Task: estimate the HSE12s result for trigonal Ni2AuCuSn4 [P-3m1].
Answer: average DOS within approximately ±0.4 eV of the Fermi level 0.294 states/eV per atom

Q: What does PBEsol give for Nb3Hf2Ta3C8 [P2/m]?
A: The average DOS within approximately ±0.4 eV of the Fermi level is 0.313 states/eV per atom.

Task: estimate the PBEsol result for Hf4GaS8 [F-43m] (on the lattice of Ti4GaS8).
Answer: average DOS within approximately ±0.4 eV of the Fermi level 0.330 states/eV per atom, shear modulus (VRH average) 31.64 GPa, Young's modulus (Voigt–Reuss–Hill average) 87.09 GPa, second-order elastic constant C11 157.1 GPa, second-order elastic constant C12 97.63 GPa and second-order elastic constant C44 32.96 GPa

Q: What does PBEsol give for orthorhombic Mg4NiRhPd2Sb4 [I222] (in the unit cell of Mg4NiRhCo2Sb4)?
A: The average DOS within approximately ±0.4 eV of the Fermi level is 0.479 states/eV per atom.

Task: estimate the LDA result for ZrTi2SnS8 [C2/m] (+1.5% shear strain between [010] and [001]).
Answer: average DOS within approximately ±0.4 eV of the Fermi level 0.226 states/eV per atom, energy relative to the unstrained structure 0.281 meV atom⁻¹ and shear stress 0.294 GPa

Q: What does AM05 give for orthorhombic HfRh [Pmma] (in the unit cell of NbRh)?
A: The average DOS within approximately ±0.4 eV of the Fermi level is 0.681 states/eV per atom.

Task: estimate the r²SCAN result for rhombohedral UAu2Sn [R-3m] ([1-100] axis strained uniaxially by +0.75%).
Answer: average DOS within approximately ±0.4 eV of the Fermi level 0.548 states/eV per atom and maximum local spin moment 2.405 μB

Task: estimate the rev-vdW-DF2 result for trigonal W3VS7Te [P3m1] (FM).
Answer: average DOS within approximately ±0.4 eV of the Fermi level 0.204 states/eV per atom, spin polarization near the Fermi level -21.92 % and maximum local spin moment 0.649 μB

Task: estimate the r²SCAN result for CoNi2Cu3Al6 [Pm] (+1.5% biaxial strain in the (001) plane).
Answer: average DOS within approximately ±0.4 eV of the Fermi level 0.273 states/eV per atom, spin polarization near the Fermi level -6.13 % and maximum local spin moment 0.849 μB

Task: estimate the MVS result for tetragonal Cu12Zn3Sn [P4/mmm] (at 4 GPa).
Answer: average DOS within approximately ±0.4 eV of the Fermi level 0.262 states/eV per atom

Q: What does r²SCAN give for monoclinic Fe5Co2Ni5 [C2/m] (strained +1.12% in shear between [010] and [001])?
A: The average DOS within approximately ±0.4 eV of the Fermi level is 0.647 states/eV per atom, the spin polarization near the Fermi level is -59.39 %, the maximum local spin moment is 3.044 μB, the energy relative to the unstrained structure is 0.533 meV atom⁻¹ and the shear stress is 1.361 GPa.

Task: estimate the mBEEF result for orthorhombic ScZr5Co6 [Immm] (treated as non-magnetic).
Answer: average DOS within approximately ±0.4 eV of the Fermi level 1.066 states/eV per atom

Task: estimate the rMS-RPBEl result for CrAu3 [P63/mmc] (spins up-up-down-down).
Answer: average DOS within approximately ±0.4 eV of the Fermi level 0.438 states/eV per atom, maximum local spin moment 3.799 μB and ΔE relative to the FM-initialised state -81.59 meV per Cr atom

Task: estimate the vdW-DF3-opt1 result for monoclinic Sc3MoN4 [P2/c].
Answer: average DOS within approximately ±0.4 eV of the Fermi level 0.205 states/eV per atom

Task: estimate the PBEsol result for ScRhSi [Pnma].
Answer: average DOS within approximately ±0.4 eV of the Fermi level 0.481 states/eV per atom

Task: estimate the r²SCAN result for cubic Mn2RuSn [F-43m] (↑↑↓↓).
Answer: average DOS within approximately ±0.4 eV of the Fermi level 0.625 states/eV per atom and maximum local spin moment 3.844 μB

Q: What does r²SCAN give for tetragonal NiCu4 [P42/m] (at 12 GPa)?
A: The average DOS within approximately ±0.4 eV of the Fermi level is 0.430 states/eV per atom.

Q: What does PBEsol give for monoclinic Cr2TaMoC4 [Cm]?
A: The average DOS within approximately ±0.4 eV of the Fermi level is 0.526 states/eV per atom and the total energy minus that of the Pmm2 configuration in which 44% of pairs are unlike is -2.940 meV atom⁻¹.

Q: What does r²SCAN give for Al4Zr2C5 [R-3m]?
A: The average DOS within approximately ±0.4 eV of the Fermi level is 0.152 states/eV per atom.

Q: What does PBEsol give for In6GaN6Sb [R3m]?
A: The average DOS within approximately ±0.4 eV of the Fermi level is 0.139 states/eV per atom.

Q: What does PBEsol give for cubic Co11Si5 [Pm-3m]?
A: The average DOS within approximately ±0.4 eV of the Fermi level is 1.113 states/eV per atom, the spin polarization near the Fermi level is -57.97 %, the second-order elastic constant C11 is 231.4 GPa, the second-order elastic constant C12 is 243.2 GPa, the second-order elastic constant C44 is 142.4 GPa and the maximum local spin moment is 1.345 μB.

Q: What does LDA give for MoPdTe4 [P21/c]?
A: The average DOS within approximately ±0.4 eV of the Fermi level is 0.652 states/eV per atom.

Q: What does TASK give for trigonal TaW3S3Se5 [P3m1]?
A: The average DOS within approximately ±0.4 eV of the Fermi level is 0.181 states/eV per atom.

Task: estimate the r²SCAN result for monoclinic Y4GeSe3 [P2/c].
Answer: average DOS within approximately ±0.4 eV of the Fermi level 0.338 states/eV per atom

Q: What does AM05 give for tetragonal FeCo2Ni9 [P4/mmm] (at 4 GPa)?
A: The average DOS within approximately ±0.4 eV of the Fermi level is 1.267 states/eV per atom, the spin polarization near the Fermi level is -69.24 % and the maximum local spin moment is 2.752 μB.

Task: estimate the r2SCAN-L result for orthorhombic Co5Al6 [Immm] ([100] axis strained uniaxially by +1.6%).
Answer: average DOS within approximately ±0.4 eV of the Fermi level 0.437 states/eV per atom

Q: What does WC give for monoclinic WMo2TaO8 [P2/m] (strained +1.12% in shear between [100] and [001])?
A: The average DOS within approximately ±0.4 eV of the Fermi level is 0.430 states/eV per atom.

Task: estimate the PBEsol result for pyrochlore Lu2V2O7 (at 8 GPa) (remark: doubtful: the average over energy may be far from the value at the Fermi level itself, and can even change the other way).
Answer: average DOS within approximately ±0.4 eV of the Fermi level 0.473 states/eV per atom

Q: What does r2SCAN+D3(BJ)-ATM give for SrCd6ZnAg3 [Amm2]?
A: The average DOS within approximately ±0.4 eV of the Fermi level is 0.380 states/eV per atom.

Task: estimate the PBEsol result for orthorhombic ordered NiGe1.5Si0.5 [Aem2] (at 1.5 GPa).
Answer: average DOS within approximately ±0.4 eV of the Fermi level 0.351 states/eV per atom

Task: estimate the r2SCAN+SOC result for monoclinic HfTi2Zn2Al2 [C2/m] (+2.25% biaxial strain parallel to (001), zero out-of-plane strain) (remark: doubtful: the average over energy may be far from the value at the Fermi level itself, and can even change the other way).
Answer: average DOS within approximately ±0.4 eV of the Fermi level 0.714 states/eV per atom

Q: What does PBEsol give for orthorhombic La2GaAl2Sn [Imm2]?
A: The average DOS within approximately ±0.4 eV of the Fermi level is 0.459 states/eV per atom and the total energy minus that of the P-6m2 configuration in which 25% of pairs are unlike is -24.49 meV atom⁻¹.